Calculated properties

Crystal, Symmetry, Theory, Magnetic moment per atom [Bohr magnetons per atom]
Ni1 O5 Sn2, #63, DFT-r2SCAN, 0.0